Calculated properties

Within r²SCAN, Pb4Hg3S6Se (R3m, #160) (pressure: 1 GPa) is found to have a lowest zone-centre optic mode frequency (negative when imaginary) of -29.21 cm^-1.

Within r²SCAN, CuHf2As3 (P-4m2, #115) (with the lattice vectors of CuHf2Sb3) is found to have a lowest zone-centre optic mode frequency (negative when imaginary) of 39.10 cm^-1.

Within r²SCAN, PtAu4 (I4/m, #87) (under biaxial strain of -0.75% in the (100) plane) is found to have a lowest zone-centre optic mode frequency (negative when imaginary) of 75.03 cm^-1.

Au2In2SnSb (R3m) was studied in PET-OMAD-S (machine-learned potential), where its lowest zone-centre optic mode frequency (negative when imaginary) equals 25.88 cm^-1.